Relaxed structures from a DFT study of Se on N's site in Al7BN8 (Cm)

They can include metastable forms and reference structures, such as a clean host or a free molecule. Learned potentials proposed many of the starting structures, and made any amorphous part.

A periodic cell (Al42B6N47Se, charge +1), relaxed in r2SCAN with forces of up to 0.40 eV/Å left:
96
Lattice="9.7657 0 0.0055 4.8829 -9.1373 0.0027 -0.0177 0 -10.5579" pbc="T T T"
N 12.901 -6.085 -10.535
N 8.018 -3.054 -10.537
Al -0.011 0 -10.545
N 3.107 -0.001 -10.524
Al 4.98 0 -10.544
N 5.488 -7.593 -9.675
N 10.36 -7.59 -9.658
Al 12.215 -7.58 -9.694
Al 7.331 -1.559 -9.697
N 5.477 -1.547 -9.661
N 10.371 -1.543 -9.672
Al 7.382 -7.639 -9.637
Al 2.487 -4.601 -9.647
N 10.37 -4.611 -9.627
N 5.488 -4.526 -9.63
Al 7.371 -4.539 -9.645
Al 2.5 -1.5 -9.64
Al 4.764 -7.312 -8.016
Al 9.646 -1.826 -8.014
Al 9.921 -7.62 -7.861
Al 4.953 -4.517 -7.853
Al 5.039 -1.516 -7.864
N 8.02 -7.743 -7.792
N 12.707 -7.445 -7.828
N 3.037 -4.684 -7.804
Al 9.836 -4.621 -7.85
N 7.921 -4.456 -7.802
N 7.822 -1.695 -7.831
N 3.14 -1.397 -7.795
Se 5.629 -9.136 -7.028
N 10.465 -9.136 -6.984
Al 7.387 -6.104 -6.984
N 10.587 -6.093 -6.987
B 12.186 -6.066 -6.983
N 5.538 -6.032 -7.001
B 7.302 -3.073 -6.985
N 10.421 -3.104 -6.998
Al 2.504 -3.036 -6.986
N 5.704 -3.043 -6.99
B 2.829 -0.002 -6.998
Al 7.42 -0.001 -6.977
N 12.749 -6.093 -5.399
N 7.866 -3.046 -5.401
N 3.086 -0.002 -5.399
Al 4.883 -6.09 -5.272
N 8.001 -6.097 -5.256
N 3.118 -3.042 -5.259
Al 9.765 -3.047 -5.268
Al 4.966 0 -5.25
Al 9.874 -6.091 -5.245
Al 4.991 -3.047 -5.248
N 7.926 0 -5.196
Al 9.727 0 -4.929
Al 7.396 -7.59 -4.359
N 5.493 -4.589 -4.361
Al 7.371 -4.605 -4.369
Al 2.488 -4.535 -4.371
N 10.375 -4.549 -4.359
Al 2.513 -1.549 -4.361
N 5.501 -7.567 -4.297
N 10.37 -7.618 -4.331
Al 12.226 -7.612 -4.333
N 10.385 -1.57 -4.295
N 5.487 -1.52 -4.334
Al 7.343 -1.527 -4.337
Al 9.834 -7.603 -2.559
Al 9.838 -4.591 -2.589
Al 4.956 -4.547 -2.591
Al 4.952 -1.534 -2.562
N 12.811 -7.736 -2.505
Al 4.963 -7.595 -2.522
N 7.923 -7.494 -2.511
N 7.925 -4.701 -2.525
N 3.043 -4.439 -2.528
N 3.039 -1.646 -2.513
Al 9.848 -1.542 -2.52
N 7.93 -1.405 -2.508
N 10.594 -9.136 -1.731
N 5.722 -6.061 -1.742
B 7.345 -6.086 -1.722
N 10.431 -6.089 -1.712
Al 12.269 -6.079 -1.701
B 2.461 -3.054 -1.725
Al 7.385 -3.06 -1.703
N 10.604 -3.075 -1.739
N 5.548 -3.048 -1.714
N 0.657 0.001 -1.706
Al 2.498 -0.001 -1.695
B 7.341 -0.002 -1.717
N 7.869 -6.089 -0.117
N 2.985 -3.051 -0.12
N 7.873 -0.001 -0.117
Al 9.76 -6.093 -0.006
Al 5.031 -6.047 -0.018
Al 9.915 -3.09 -0.014
Al 4.876 -3.045 -0.008

A periodic cell (Al42B6N47Se, charge -1), relaxed in r2SCAN with forces of up to 0.42 eV/Å left:
96
Lattice="9.7657 0 0.0055 4.8829 -9.1373 0.0027 -0.0177 0 -10.5579" pbc="T T T"
N 12.899 -6.137 -10.521
N 8.015 -3 -10.523
N 3.133 0 -10.528
Al 9.677 0 -10.484
N 5.52 -7.583 -9.679
N 10.392 -7.599 -9.665
N 10.402 -1.554 -9.674
N 5.508 -1.536 -9.669
Al 12.287 -7.74 -9.619
Al 7.401 -7.638 -9.636
Al 2.49 -4.628 -9.647
N 10.369 -4.61 -9.634
N 5.487 -4.526 -9.636
Al 7.374 -4.51 -9.643
Al 2.518 -1.501 -9.639
Al 7.404 -1.396 -9.622
Al 4.701 -7.378 -8.029
Al 9.582 -1.759 -8.025
Al 9.972 -7.602 -7.865
Al 9.816 -4.594 -7.854
Al 4.932 -4.543 -7.857
Al 5.091 -1.534 -7.868
N 8.052 -7.752 -7.79
N 3.025 -4.605 -7.811
N 7.91 -4.532 -7.806
N 3.172 -1.389 -7.793
N 12.663 -7.232 -7.726
N 7.777 -1.904 -7.729
Al 7.495 0 -7.206
Se 5.679 -9.134 -7.031
N 10.498 -9.136 -7.013
N 5.519 -6.07 -7.016
Al 7.374 -6.141 -6.99
N 10.559 -6.04 -6.971
B 12.179 -5.989 -6.965
N 5.676 -3.096 -6.973
B 7.294 -3.149 -6.966
N 10.401 -3.066 -7.013
Al 2.489 -2.997 -6.992
B 2.863 -0.001 -7.006
N 12.743 -6.034 -5.371
N 7.859 -3.102 -5.374
N 3.114 0 -5.397
Al 9.884 -9.136 -5.284
Al 4.872 -6.093 -5.283
Al 4.969 -3.065 -5.251
Al 9.754 -3.043 -5.279
N 7.921 0 -5.296
N 7.979 -6.105 -5.247
Al 9.852 -6.072 -5.25
N 3.096 -3.033 -5.249
Al 14.589 -9.136 -4.951
Al 7.395 -7.603 -4.36
N 10.369 -7.606 -4.363
Al 12.228 -7.603 -4.416
Al 2.511 -1.534 -4.363
N 5.485 -1.529 -4.365
Al 7.345 -1.534 -4.418
N 5.503 -7.574 -4.303
N 5.481 -4.6 -4.35
Al 7.36 -4.616 -4.343
Al 2.476 -4.521 -4.346
N 10.363 -4.536 -4.347
N 10.385 -1.56 -4.301
N 12.808 -7.714 -2.604
Al 9.83 -7.602 -2.591
Al 9.834 -4.588 -2.577
Al 4.952 -4.548 -2.58
Al 4.947 -1.534 -2.592
N 7.926 -1.424 -2.605
Al 4.955 -7.607 -2.527
N 7.919 -7.495 -2.515
N 7.921 -4.701 -2.503
N 3.039 -4.438 -2.506
N 3.035 -1.645 -2.518
Al 9.839 -1.53 -2.524
N 10.563 -9.136 -1.796
B 7.343 0 -1.823
N 5.718 -6.065 -1.74
B 7.349 -6.075 -1.709
N 10.432 -6.097 -1.723
Al 12.273 -6.116 -1.695
B 2.466 -3.064 -1.711
N 10.601 -3.071 -1.736
N 5.549 -3.038 -1.726
Al 7.39 -3.023 -1.697
N 0.65 0 -1.682
Al 2.491 -0.001 -1.683
N 7.834 0 -0.375
N 7.887 -6.078 -0.121
N 3.005 -3.061 -0.123
Al 9.921 -9.136 -0.005
Al 5.025 -6.059 -0.009
Al 9.788 -6.107 -0.001
Al 9.908 -3.078 -0.005
Al 4.905 -3.029 -0.004

A periodic cell (Al42B6N47Se, atomic moments summing to 0.4 μB), relaxed in r2SCAN with forces of up to 0.35 eV/Å left:
96
Lattice="9.7657 0 0.0055 4.8829 -9.1373 0.0027 -0.0177 0 -10.5579" pbc="T T T"
Al 5 0 -10.551
N 12.896 -6.112 -10.524
N 8.014 -3.024 -10.526
N 3.119 -0.002 -10.522
Al 9.717 0 -10.51
Al 12.254 -7.657 -9.65
N 5.501 -7.588 -9.672
N 10.379 -7.596 -9.657
N 5.495 -1.541 -9.66
Al 7.37 -1.48 -9.653
N 10.384 -1.548 -9.669
Al 7.39 -7.64 -9.633
Al 2.488 -4.614 -9.642
N 10.368 -4.611 -9.627
N 5.486 -4.527 -9.629
Al 7.371 -4.524 -9.641
Al 2.509 -1.502 -9.634
Al 4.734 -7.34 -8.016
Al 9.616 -1.8 -8.014
Al 9.946 -7.612 -7.858
Al 4.94 -4.53 -7.851
Al 5.065 -1.527 -7.861
N 8.035 -7.747 -7.788
N 12.683 -7.313 -7.762
N 3.029 -4.639 -7.803
Al 9.825 -4.607 -7.848
N 7.914 -4.502 -7.801
N 7.798 -1.828 -7.766
N 3.155 -1.39 -7.789
Al 7.465 -0.002 -7.097
Se 5.654 -9.135 -7.025
Al 7.379 -6.124 -6.98
N 10.569 -6.066 -6.974
N 5.528 -6.049 -7.002
B 12.181 -6.026 -6.97
N 5.688 -3.072 -6.976
B 7.299 -3.116 -6.971
N 10.412 -3.087 -7
Al 2.498 -3.015 -6.986
B 2.849 0 -6.998
N 5.604 0 -7.001
N 12.744 -6.061 -5.377
N 7.862 -3.078 -5.38
N 3.102 -0.001 -5.397
Al 4.875 -6.091 -5.271
N 3.107 -3.035 -5.25
Al 9.759 -3.047 -5.27
Al 4.987 0 -5.267
N 7.923 -0.001 -5.253
N 7.989 -6.104 -5.245
Al 9.862 -6.08 -5.242
Al 4.98 -3.058 -5.244
Al 9.716 0 -4.938
Al 7.397 -7.599 -4.354
Al 12.227 -7.609 -4.374
Al 7.365 -4.613 -4.351
Al 2.482 -4.526 -4.354
Al 2.514 -1.54 -4.357
Al 7.344 -1.53 -4.377
N 5.503 -7.572 -4.297
N 10.37 -7.612 -4.344
N 5.487 -4.595 -4.35
N 10.369 -4.542 -4.347
N 10.385 -1.565 -4.295
N 5.486 -1.525 -4.347
N 12.809 -7.726 -2.554
Al 9.831 -7.603 -2.573
Al 9.836 -4.591 -2.578
Al 4.953 -4.547 -2.58
Al 4.949 -1.534 -2.575
N 7.929 -1.416 -2.558
Al 4.959 -7.601 -2.522
N 7.92 -7.493 -2.507
N 7.923 -4.7 -2.508
N 3.04 -4.439 -2.511
N 3.036 -1.646 -2.51
Al 9.844 -1.535 -2.519
N 10.577 -9.136 -1.761
B 7.342 -0.002 -1.769
N 5.536 -9.136 -1.687
N 5.719 -6.063 -1.736
B 7.347 -6.08 -1.711
N 10.431 -6.095 -1.714
Al 12.271 -6.098 -1.695
B 2.463 -3.059 -1.715
N 10.601 -3.073 -1.733
N 5.546 -3.042 -1.715
Al 7.385 -3.041 -1.697
Al 2.494 -0.001 -1.686
N 7.852 -0.001 -0.262
N 7.878 -6.084 -0.114
N 2.994 -3.056 -0.118
Al 5.025 -6.053 -0.009
Al 9.774 -6.102 0
Al 9.909 -3.085 -0.005
Al 4.891 -3.036 -0.001

A periodic cell (Al105B15N119Se, charge +1), relaxed in r2SCAN:
240
Lattice="9.7746 -9.1373 5.2844 -9.7746 -9.1373 -5.2844 4.8652 -9.1373 -10.5552" pbc="T T T"
Al -5.017 -16.434 -13.306
Al 0.066 -22.858 -13.131
N -1.747 -19.673 -13.075
N -1.747 -16.877 -13.074
Al 0.067 -13.693 -13.13
N 0.834 -21.336 -12.281
B -2.052 -18.275 -12.281
N 0.687 -18.275 -12.266
N -4.231 -15.165 -12.28
Al -2.377 -15.229 -12.264
N 0.834 -15.214 -12.281
N 2.985 -21.325 -10.674
N -1.802 -18.275 -10.678
N 2.985 -15.226 -10.674
N -1.921 -12.188 -10.678
Al -4.902 -15.228 -10.556
Al -0.029 -12.192 -10.559
Al 4.864 -9.138 -10.55
N 3.128 -24.365 -10.534
Al 0.127 -21.319 -10.531
Al 0.079 -18.275 -10.528
N 3.139 -18.275 -10.522
N -1.758 -15.236 -10.536
Al 0.127 -15.231 -10.531
N 3.128 -12.185 -10.534
N 5.493 -25.875 -9.675
Al 2.426 -10.698 -9.683
N 5.493 -10.676 -9.675
Al 2.484 -22.871 -9.644
N 5.494 -22.814 -9.634
N 0.635 -19.786 -9.621
Al 2.511 -19.773 -9.634
N 5.494 -19.823 -9.629
N 0.635 -16.764 -9.621
Al 2.511 -16.777 -9.634
N -4.271 -16.702 -9.579
Al -2.374 -16.726 -9.639
N 5.494 -16.727 -9.629
N -4.282 -13.735 -9.638
Al -2.402 -13.743 -9.645
N 0.603 -13.68 -9.634
Al 2.484 -13.679 -9.645
N 5.494 -13.736 -9.634
N 0.567 -10.687 -9.647
Al 4.756 -10.981 -8.022
Al 4.961 -22.783 -7.853
Al 4.955 -19.773 -7.85
Al 4.955 -16.777 -7.851
Al 4.96 -13.768 -7.853
Al -4.81 -13.691 -7.856
Al 0.058 -13.73 -7.858
Al -4.811 -10.67 -7.856
Al 0.062 -10.652 -7.857
N 3.035 -22.957 -7.8
N 7.924 -22.719 -7.794
N 7.924 -19.923 -7.792
Al 0.078 -19.807 -7.848
Al 9.838 -19.809 -7.847
N 3.043 -19.671 -7.79
N 3.043 -16.88 -7.791
Al 0.079 -16.743 -7.849
Al 9.838 -16.741 -7.847
N -1.841 -16.632 -7.797
N 7.924 -16.627 -7.792
N -1.854 -13.837 -7.802
N 7.923 -13.83 -7.794
N 3.035 -13.593 -7.8
N -6.729 -10.785 -7.798
N 2.932 -10.831 -7.825
N -1.851 -10.535 -7.799
N 2.933 -7.445 -7.825
N 0.657 -21.319 -6.988
Al 2.496 -21.312 -6.975
N 5.71 -21.292 -7.002
B 7.337 -21.312 -6.987
N 10.425 -21.32 -6.983
N 0.827 -18.275 -7.009
B 2.457 -18.275 -6.989
N 5.543 -18.275 -6.984
Al 7.379 -18.275 -6.977
N 10.585 -18.275 -7.005
N 5.71 -15.259 -7.002
N -4.056 -15.213 -6.992
B -2.428 -15.224 -6.989
N 0.658 -15.231 -6.988
Al 2.496 -15.239 -6.975
B 7.337 -15.238 -6.987
N 10.425 -15.231 -6.983
B -7.307 -12.183 -7.008
N -4.226 -12.182 -6.996
Al -2.387 -12.185 -6.986
N 0.792 -12.201 -7.009
B 2.402 -12.207 -6.996
N 5.543 -12.249 -6.996
Al 7.398 -12.184 -6.98
N -4.064 -9.137 -7.015
B -2.434 -9.137 -6.999
N 0.657 -9.138 -6.997
Al 2.497 -9.138 -6.981
Se 5.637 -9.139 -7.028
N 2.983 -18.275 -5.393
N 12.735 -18.275 -5.384
N -1.899 -15.231 -5.396
N 7.853 -15.224 -5.394
N -6.778 -12.186 -5.399
N 2.968 -12.178 -5.403
N -1.895 -9.137 -5.406
N 2.969 -6.097 -5.403
N 3.138 -21.32 -5.252
Al 0.134 -18.275 -5.253
Al 4.882 -18.275 -5.269
N 7.999 -18.275 -5.251
Al 9.863 -18.275 -5.259
Al -0.001 -15.233 -5.272
N 3.138 -15.23 -5.252
Al 9.746 -15.22 -5.275
Al -4.875 -12.184 -5.279
N -1.755 -12.192 -5.26
Al 0.11 -12.196 -5.256
Al 4.872 -12.185 -5.271
N 8.017 -12.177 -5.251
Al -4.742 -9.138 -5.257
Al -0.004 -9.137 -5.281
Al 0.11 -6.079 -5.256
Al 5.013 -21.316 -5.245
Al 5.013 -15.234 -5.245
N -6.629 -9.138 -5.249
N 3.035 -9.138 -5.206
Al 4.834 -9.138 -4.92
N 0.619 -19.821 -4.355
Al 2.501 -19.828 -4.36
Al 7.375 -19.767 -4.358
Al -2.383 -16.785 -4.363
Al 7.375 -16.783 -4.357
N 0.619 -16.729 -4.355
Al 2.5 -16.721 -4.36
N 10.342 -16.726 -4.363
Al 12.201 -16.715 -4.399
Al -2.385 -13.677 -4.364
N 0.62 -13.733 -4.361
Al 2.498 -13.743 -4.363
N 5.493 -13.678 -4.353
Al 7.372 -13.669 -4.361
N -4.242 -10.687 -4.371
Al -2.365 -10.692 -4.377
Al 7.4 -10.687 -4.354
Al -7.25 -10.636 -4.367
N 0.58 -10.646 -4.352
Al -7.25 -7.64 -4.367
N -4.242 -7.588 -4.372
Al -2.366 -7.583 -4.377
N 0.58 -7.629 -4.352
N 0.62 -4.543 -4.361
Al 2.499 -4.532 -4.363
N 5.496 -19.771 -4.348
N 5.496 -16.778 -4.348
N -4.264 -13.677 -4.349
N 10.377 -13.732 -4.35
Al 2.441 -10.656 -4.341
N 5.503 -10.711 -4.294
Al 2.441 -7.619 -4.341
Al 0.082 -16.767 -2.58
Al 9.837 -16.761 -2.572
Al 4.963 -16.742 -2.572
Al 0.084 -13.689 -2.59
Al 4.964 -13.72 -2.572
Al 9.832 -13.683 -2.574
Al -4.71 -10.668 -2.587
Al 0.07 -10.675 -2.57
Al -4.71 -7.608 -2.587
Al 0.07 -7.6 -2.57
Al 0.084 -4.587 -2.59
N -1.837 -16.878 -2.517
N 7.924 -16.877 -2.515
N 3.046 -16.627 -2.514
N 3.049 -13.83 -2.518
N -1.829 -13.583 -2.521
N 7.92 -13.575 -2.518
N -1.839 -10.791 -2.519
N 7.933 -10.781 -2.513
Al 4.965 -10.678 -2.515
N 3.044 -10.539 -2.513
N 3.044 -7.736 -2.513
Al 4.965 -7.596 -2.516
N -1.838 -7.485 -2.519
N -1.829 -4.692 -2.521
N 3.049 -4.445 -2.518
N 0.839 -15.221 -1.759
N 0.839 -3.054 -1.759
N 0.666 -18.275 -1.707
Al 2.508 -18.275 -1.696
Al -2.375 -15.226 -1.709
B 2.468 -15.229 -1.724
N 5.549 -15.229 -1.712
Al 7.387 -15.227 -1.701
N 10.567 -15.212 -1.725
B 12.177 -15.206 -1.712
B -2.409 -12.195 -1.712
N 0.671 -12.184 -1.714
Al 2.509 -12.189 -1.693
N 5.718 -12.199 -1.707
B 7.347 -12.188 -1.705
Al -2.343 -9.138 -1.698
N 0.828 -9.138 -1.735
B 2.458 -9.137 -1.709
N 5.548 -9.137 -1.698
Al 7.395 -9.137 -1.69
B -2.409 -6.081 -1.712
N 0.671 -6.092 -1.714
Al 2.509 -6.086 -1.693
Al -2.375 -3.049 -1.709
N 2.997 -15.227 -0.115
N 7.875 -12.181 -0.111
N 2.989 -9.138 -0.115
Al 0.145 -15.197 -0.028
Al 4.899 -15.228 0.005
N 8.019 -15.22 0.024
Al 0.013 -12.178 0.001
N 3.149 -12.182 0.03
Al 5.025 -12.19 0.045
Al 9.774 -12.18 0.012
Al 0.151 -9.138 0.029
Al 4.889 -9.138 0.021
N 8.031 -9.137 0.034
Al 0.013 -6.097 0.001
N 3.149 -6.093 0.03
Al 5.025 -6.086 0.044
Al 0.145 -3.078 -0.029
Al 2.514 -13.673 0.917
N 5.51 -13.736 0.935
Al 7.389 -13.735 0.92
Al 2.51 -10.693 0.921
N 5.51 -10.636 0.932
Al 7.392 -10.628 0.921
Al 2.51 -7.582 0.921
N 5.51 -7.639 0.932
Al 2.514 -4.603 0.917
Al 9.856 -10.646 2.705
N 7.937 -10.535 2.768
B 7.349 -9.138 3.561

A periodic cell (Al105B15N119Se, charge -1), relaxed in r2SCAN with forces of up to 0.18 eV/Å left:
240
Lattice="9.7746 -9.1373 5.2844 -9.7746 -9.1373 -5.2844 4.8652 -9.1373 -10.5552" pbc="T T T"
Al -5.082 -16.477 -13.323
Al 0.066 -22.862 -13.14
N -1.729 -19.676 -13.085
N -1.73 -16.874 -13.085
Al 0.066 -13.688 -13.14
N 0.839 -21.34 -12.294
B -2.042 -18.275 -12.288
N 0.699 -18.275 -12.277
N -4.243 -15.178 -12.305
Al -2.391 -15.234 -12.286
N 0.839 -15.21 -12.294
N 2.985 -21.337 -10.688
N -1.781 -18.275 -10.677
N 2.985 -15.213 -10.688
N -1.903 -12.188 -10.693
Al -4.916 -15.219 -10.579
N -1.756 -15.237 -10.557
Al 0.003 -12.172 -10.562
N 3.12 -24.419 -10.52
Al 0.131 -21.324 -10.545
Al 0.092 -18.275 -10.537
N 3.141 -18.275 -10.536
Al 0.131 -15.225 -10.545
N 3.12 -12.131 -10.52
Al 4.78 -9.139 -10.505
N 5.509 -25.864 -9.684
Al -2.38 -16.726 -9.662
N -4.273 -13.73 -9.654
Al -2.394 -13.74 -9.666
N 0.594 -10.678 -9.655
N 5.509 -10.687 -9.684
Al 2.49 -22.907 -9.643
N 5.494 -22.811 -9.65
N 0.644 -19.79 -9.636
Al 2.519 -19.781 -9.647
N 5.49 -19.823 -9.644
N 0.644 -16.759 -9.636
Al 2.518 -16.769 -9.647
N -4.276 -16.701 -9.603
N 5.49 -16.726 -9.643
N 0.604 -13.681 -9.645
N 5.494 -13.739 -9.649
Al 2.49 -13.643 -9.643
Al 2.494 -10.532 -9.604
Al 4.693 -10.936 -8.038
Al 4.95 -22.788 -7.866
Al 0.074 -19.801 -7.867
Al 4.964 -19.775 -7.859
Al 4.964 -16.775 -7.858
Al 0.074 -16.748 -7.867
Al 4.951 -13.762 -7.866
Al -4.807 -13.684 -7.875
Al 0.053 -13.747 -7.869
Al -4.801 -10.665 -7.865
Al 0.109 -10.659 -7.865
N 3.035 -22.869 -7.807
N 7.924 -22.722 -7.811
N 7.918 -19.928 -7.814
N 3.051 -19.651 -7.802
N 3.051 -16.898 -7.802
N -1.845 -16.631 -7.823
N 7.918 -16.622 -7.814
N -1.859 -13.846 -7.82
N 7.924 -13.828 -7.811
N 3.036 -13.68 -7.807
N -6.722 -10.775 -7.802
N -1.83 -10.539 -7.806
N 2.892 -11.048 -7.72
N 2.891 -7.227 -7.72
Al 2.578 -9.137 -7.209
N 10.552 -18.275 -7.076
Se 5.685 -9.138 -7.053
N 0.654 -21.299 -6.996
Al 2.494 -21.275 -6.978
N 5.716 -21.294 -7.012
B 7.341 -21.312 -6.998
N 10.424 -21.314 -7.001
N 0.83 -18.275 -7.027
B 2.47 -18.274 -7.012
N 5.555 -18.275 -6.995
Al 7.396 -18.275 -6.99
N 0.654 -15.251 -6.996
Al 2.495 -15.274 -6.978
N 5.717 -15.256 -7.012
N -4.064 -15.212 -7.014
B -2.431 -15.217 -7.012
B 7.341 -15.237 -6.998
N 10.424 -15.236 -7.001
B 2.395 -12.276 -6.979
B -7.303 -12.175 -7.009
N -4.214 -12.18 -7.008
Al -2.371 -12.185 -6.997
N 0.762 -12.249 -6.999
N 5.532 -12.235 -7.02
Al 7.383 -12.179 -7.001
N -4.048 -9.137 -7.023
B -2.408 -9.137 -7.013
N 0.695 -9.137 -7.025
N 12.69 -18.275 -5.642
N 2.996 -18.274 -5.405
N -1.903 -15.227 -5.427
N 7.871 -15.224 -5.409
N -6.763 -12.182 -5.408
N 2.96 -12.232 -5.357
N -1.874 -9.137 -5.421
N 2.96 -6.043 -5.356
N 3.14 -21.299 -5.251
Al 5.018 -21.31 -5.255
Al 0.131 -18.275 -5.272
Al 4.897 -18.274 -5.276
N 8.022 -18.275 -5.269
Al 9.909 -18.275 -5.284
N 3.141 -15.25 -5.252
Al -0.003 -15.244 -5.282
Al 5.019 -15.239 -5.255
Al 9.778 -15.24 -5.278
Al -4.865 -12.181 -5.29
N -1.759 -12.201 -5.261
Al 0.107 -12.211 -5.259
Al 4.859 -12.193 -5.294
N 8.018 -12.175 -5.272
N -6.617 -9.138 -5.251
Al -4.735 -9.138 -5.267
Al 0.032 -9.137 -5.321
N 3.034 -9.138 -5.293
Al 0.107 -6.064 -5.259
Al 4.822 -9.137 -4.964
N 0.624 -19.811 -4.365
Al 2.502 -19.814 -4.361
N 5.517 -19.77 -4.356
Al 7.406 -19.765 -4.368
Al -2.392 -16.778 -4.41
N 5.517 -16.78 -4.356
Al 7.406 -16.785 -4.368
N 0.624 -16.738 -4.365
Al 2.502 -16.735 -4.361
N 10.369 -16.734 -4.371
N 0.607 -13.751 -4.359
Al 2.49 -13.77 -4.353
N -4.266 -13.681 -4.361
Al -2.387 -13.685 -4.367
N 5.502 -13.682 -4.369
Al 7.38 -13.672 -4.382
N 10.378 -13.731 -4.36
N -4.226 -10.685 -4.382
Al -2.35 -10.689 -4.39
N 0.583 -10.65 -4.373
Al 2.449 -10.651 -4.401
Al 7.394 -10.685 -4.377
Al -7.256 -10.634 -4.373
Al -7.257 -7.642 -4.373
N -4.226 -7.591 -4.382
Al -2.35 -7.586 -4.39
N 0.583 -7.625 -4.373
Al 2.449 -7.624 -4.401
N 0.607 -4.524 -4.359
Al 2.49 -4.505 -4.352
Al 12.269 -16.881 -4.32
N 5.498 -10.711 -4.319
N -1.842 -16.854 -2.605
Al 0.072 -16.775 -2.586
Al 9.884 -16.752 -2.581
Al 4.973 -16.747 -2.58
Al 0.078 -13.704 -2.589
Al 4.968 -13.728 -2.59
Al 9.827 -13.664 -2.585
Al -4.7 -10.67 -2.599
Al 0.082 -10.677 -2.593
Al -4.7 -7.606 -2.599
Al 0.082 -7.598 -2.592
Al 0.078 -4.571 -2.589
N 7.944 -16.873 -2.522
N 3.053 -16.636 -2.518
N 3.052 -13.847 -2.519
N -1.833 -13.595 -2.519
N 7.915 -13.566 -2.535
N -1.826 -10.791 -2.532
N 7.93 -10.78 -2.539
Al 4.957 -10.678 -2.545
N 3.037 -10.536 -2.541
N 3.037 -7.739 -2.541
Al 4.956 -7.597 -2.545
N -1.827 -7.485 -2.532
N -1.833 -4.68 -2.519
N 3.052 -4.427 -2.518
N 0.84 -15.228 -1.76
N 0.829 -9.137 -1.752
N 0.84 -3.046 -1.761
N 0.651 -18.275 -1.691
Al 2.49 -18.274 -1.688
Al -2.374 -15.262 -1.7
B 2.472 -15.237 -1.724
N 5.561 -15.232 -1.723
Al 7.404 -15.227 -1.713
N 10.536 -15.162 -1.715
B 12.169 -15.136 -1.695
B -2.405 -12.21 -1.718
N 0.67 -12.187 -1.73
Al 2.508 -12.193 -1.72
N 5.71 -12.2 -1.729
B 7.343 -12.195 -1.728
Al -2.333 -9.138 -1.714
B 2.457 -9.137 -1.738
N 5.542 -9.137 -1.726
Al 7.388 -9.137 -1.727
B -2.405 -6.066 -1.718
N 0.67 -6.087 -1.73
Al 2.508 -6.082 -1.72
Al -2.374 -3.013 -1.7
N 3.012 -15.231 -0.123
N 7.871 -12.185 -0.142
N 2.981 -9.138 -0.132
Al 0.129 -15.21 -0.027
Al 4.91 -15.232 -0.005
N 8.015 -15.211 0.023
Al 0.011 -12.184 -0.014
N 3.14 -12.186 0.009
Al 5.016 -12.195 0.021
Al 9.771 -12.168 0.002
Al 0.152 -9.137 0.01
Al 4.88 -9.138 -0.007
N 8.026 -9.137 -0.008
Al 0.011 -6.091 -0.014
N 3.14 -6.09 0.009
Al 5.016 -6.081 0.021
Al 0.129 -3.066 -0.027
Al 2.511 -13.681 0.902
N 5.509 -13.732 0.923
Al 7.388 -13.727 0.918
Al 2.507 -10.696 0.903
N 5.5 -10.639 0.894
Al 7.382 -10.634 0.874
Al 2.508 -7.579 0.903
N 5.5 -7.636 0.894
Al 2.511 -4.594 0.901
Al 4.966 -10.674 2.676
N 7.933 -10.558 2.679
Al 9.846 -10.636 2.698
Al 4.966 -7.601 2.677
B 7.343 -9.138 3.466

A periodic cell (Al42B6N47Se, charge +1), relaxed in HSE06:
96
Lattice="9.7657 0 0.0055 4.8829 -9.1373 0.0027 -0.0177 0 -10.5579" pbc="T T T"
N 12.901 -6.084 -10.536
N 8.019 -3.054 -10.539
Al -0.015 -0.001 -10.546
N 3.107 -0.001 -10.527
Al 4.983 0 -10.546
N 5.489 -7.595 -9.677
N 10.358 -7.59 -9.66
Al 12.213 -7.578 -9.695
Al 7.331 -1.561 -9.698
N 5.475 -1.548 -9.663
N 10.372 -1.543 -9.674
Al 7.384 -7.639 -9.637
Al 2.487 -4.602 -9.646
N 10.369 -4.61 -9.626
N 5.486 -4.527 -9.629
Al 7.37 -4.536 -9.643
Al 2.502 -1.5 -9.64
Al 4.756 -7.293 -8.025
Al 9.639 -1.844 -8.023
Al 9.926 -7.62 -7.862
Al 4.953 -4.516 -7.852
Al 5.044 -1.518 -7.864
N 8.026 -7.749 -7.789
N 12.701 -7.437 -7.824
N 3.034 -4.687 -7.8
Al 9.836 -4.622 -7.849
N 7.918 -4.452 -7.797
N 7.818 -1.702 -7.827
N 3.145 -1.39 -7.792
Al 7.389 -6.105 -6.984
N 10.591 -6.093 -6.984
B 12.185 -6.066 -6.983
N 5.541 -6.03 -7
B 7.302 -3.072 -6.985
N 10.424 -3.106 -6.998
Al 2.506 -3.034 -6.987
N 5.708 -3.044 -6.987
Se 0.757 0 -7.035
B 2.835 -0.001 -7.002
N 5.586 0 -6.986
Al 7.424 0 -6.978
N 12.742 -6.091 -5.403
N 7.859 -3.047 -5.406
N 3.085 -0.001 -5.408
Al 4.876 -6.093 -5.276
N 7.999 -6.097 -5.256
N 3.116 -3.041 -5.259
Al 9.759 -3.045 -5.273
Al 4.964 -0.001 -5.251
Al 9.875 -6.088 -5.243
Al 4.992 -3.05 -5.245
N 7.922 -0.001 -5.196
Al 9.72 -0.001 -4.916
Al 7.397 -7.591 -4.358
N 5.49 -4.595 -4.362
Al 7.37 -4.606 -4.366
Al 2.487 -4.533 -4.369
N 10.373 -4.543 -4.359
Al 2.514 -1.547 -4.361
N 5.501 -7.565 -4.296
N 10.368 -7.618 -4.332
Al 12.225 -7.611 -4.332
N 10.383 -1.573 -4.293
N 5.485 -1.52 -4.335
Al 7.342 -1.527 -4.334
Al 9.836 -7.602 -2.559
Al 9.841 -4.593 -2.587
Al 4.959 -4.545 -2.59
Al 4.953 -1.536 -2.562
N 12.811 -7.741 -2.502
Al 4.965 -7.596 -2.519
N 7.921 -7.488 -2.508
N 7.926 -4.705 -2.521
N 3.043 -4.434 -2.523
N 3.038 -1.651 -2.511
Al 9.848 -1.542 -2.517
N 7.928 -1.398 -2.504
N 5.728 -6.061 -1.743
B 7.347 -6.084 -1.723
N 10.433 -6.091 -1.711
Al 12.269 -6.079 -1.7
B 2.464 -3.054 -1.726
Al 7.387 -3.059 -1.703
N 10.611 -3.076 -1.74
N 5.55 -3.047 -1.713
N 0.659 0 -1.704
Al 2.498 -0.001 -1.697
N 5.715 0 -1.735
B 7.341 0 -1.718
N 7.865 -6.088 -0.122
N 2.983 -3.051 -0.125
N 7.869 -0.001 -0.124
Al 9.757 -6.091 -0.006
Al 5.034 -6.048 -0.019
Al 9.917 -3.09 -0.016
Al 4.875 -3.047 -0.009
